First-principles data

In experiments on CaFe2O4 (Pnma), the density is 4.68 g/cm³. r2SCAN gives harmunite (calcium ferrite) a D_calc of 4.84 g/cc, a signed distance to the hull of all other phases (positive above) of 19 meV atom⁻¹ and an E_coh of 5.39 eV per atom. r2SCAN gives BaRh5P2 (space group Immm) a D_calc of 9.04 g/cc, a signed distance to the hull of all other phases (positive above) of 15 meV atom⁻¹, an E_coh of 5.23 eV per atom and a Fermi-level density of states of 0.35 per eV per atom. r2SCAN+rVV10 gives CdBe4Te5 (space group I-4m2) a D_calc of 5.31 g/cc, a signed distance to the hull of all other phases (positive above) of 34 meV atom⁻¹ and an E_coh of 3.38 eV per atom. r2SCAN gives Ca2LaCu6 (space group Imma) a D_calc of 5.89 g/cc, a signed distance to the hull of all other phases (positive above) of 28 meV atom⁻¹, an E_coh of 3.61 eV per atom and a Fermi-level density of states of 0.50 per eV per atom. r2SCAN gives Zr4SiC2 (space group Cmcm) a D_calc of 6.11 g/cc, a signed distance to the hull of all other phases (positive above) of 58 meV atom⁻¹, an E_coh of 6.99 eV per atom and a Fermi-level density of states of 0.44 per eV per atom. r2SCAN predicts that Cr2Mn3Ga (space group P4/mmm) has a D_calc of 6.52 g/cc, a signed distance to the hull of all other phases (positive above) of 57 meV atom⁻¹, an E_coh of 3.31 eV per atom and a Fermi-level density of states of 0.63 per eV per atom. r2SCAN predicts that Rb2Cr3Te6 (space group C2/m) has a D_calc of 5.06 g/cc, a signed distance to the hull of all other phases (positive above) of -4 meV atom⁻¹, an E_coh of 3.03 eV per atom and a Fermi-level density of states of 0.19 per eV per atom. r2SCAN+rVV10 predicts that Ni2PdS4 (space group Imma) has a D_calc of 5.28 g/cc, a signed distance to the hull of all other phases (positive above) of 49 meV atom⁻¹, an E_coh of 4.23 eV per atom and a Fermi-level density of states of 0.43 per eV per atom. r2SCAN gives NaSr3RuO6 (space group R-3c) a D_calc of 5.20 g/cc, a signed distance to the hull of all other phases (positive above) of -86 meV atom⁻¹ and an E_coh of 5.14 eV per atom. r2SCAN gives ordered Sc0.25Ga0.75N (space group Cm) a D_calc of 5.29 g/cc, a signed distance to the hull of all other phases (positive above) of 133 meV atom⁻¹ and an E_coh of 4.84 eV per atom. r2SCAN predicts that Zr2TiN (space group Immm) has a D_calc of 5.99 g/cc, a signed distance to the hull of all other phases (positive above) of 31 meV atom⁻¹, an E_coh of 6.24 eV per atom and a Fermi-level density of states of 0.60 per eV per atom. r2SCAN gives Y3Rh7P4 (space group C2/m) a D_calc of 8.39 g/cc, a signed distance to the hull of all other phases (positive above) of 10 meV atom⁻¹, an E_coh of 5.74 eV per atom and a Fermi-level density of states of 0.59 per eV per atom. r2SCAN gives Sc2ZrCo9 (space group R-3m) a D_calc of 7.44 g/cc, a signed distance to the hull of all other phases (positive above) of 29 meV atom⁻¹, an E_coh of 4.88 eV per atom and a Fermi-level density of states of 1.09 per eV per atom. r2SCAN gives Na2ZrSe3 (space group C2/m) a D_calc of 4.32 g/cc, a signed distance to the hull of all other phases (positive above) of -84 meV atom⁻¹ and an E_coh of 4.12 eV per atom. r2SCAN predicts that Y2MnCo2 (space group Immm) has a D_calc of 6.18 g/cc, a signed distance to the hull of all other phases (positive above) of 57 meV atom⁻¹, an E_coh of 4.27 eV per atom and a Fermi-level density of states of 0.50 per eV per atom. r2SCAN gives Sr2Cd15Sn2 (space group R-3m) a D_calc of 7.64 g/cc, a signed distance to the hull of all other phases (positive above) of 35 meV atom⁻¹, an E_coh of 1.55 eV per atom and a Fermi-level density of states of 0.28 per eV per atom. r2SCAN predicts that ordered Mg0.5Cd0.5Se (space group I-42d) has a D_calc of 4.45 g/cc, a signed distance to the hull of all other phases (positive above) of 4 meV atom⁻¹ and an E_coh of 3.07 eV per atom. In experiments on Ba (Im-3m), the density is 3.66 g/cm³. HSE06 gives bcc barium a D_calc of 3.40 g/cc. In experiments on NbIr (L1_0, P4/mmm), the density is 15.2 g/cm³. r2SCAN gives NbIr (space group Pmma) a D_calc of 14.92 g/cc, a signed distance to the hull of all other phases (positive above) of 8 meV atom⁻¹, an E_coh of 7.36 eV per atom and a Fermi-level density of states of 0.77 per eV per atom. PBEsol gives Sr3Pd2Au3 (space group Cmcm) a D_calc of 9.12 g/cc, a signed distance to the hull of all other phases (positive above) of 66 meV atom⁻¹ and a Fermi-level density of states of 0.39 per eV per atom. r2SCAN predicts that LiAlS2 (space group Pna21) has a D_calc of 2.05 g/cc, a signed distance to the hull of all other phases (positive above) of -90 meV atom⁻¹ and an E_coh of 4.24 eV per atom. r2SCAN+rVV10 predicts that CsMgSbTe3 (space group Cmc21) has a D_calc of 4.93 g/cc, a signed distance to the hull of all other phases (positive above) of 18 meV atom⁻¹ and an E_coh of 2.93 eV per atom. r2SCAN+rVV10 predicts that chalcopyrite CdSiSb2 has a D_calc of 5.33 g/cc, a signed distance to the hull of all other phases (positive above) of 79 meV atom⁻¹ and an E_coh of 2.90 eV per atom. r2SCAN gives Sc3BO6 (space group Cmc2_1) a D_calc of 3.98 g/cc, a signed distance to the hull of all other phases (positive above) of 56 meV atom⁻¹ and an E_coh of 7.04 eV per atom.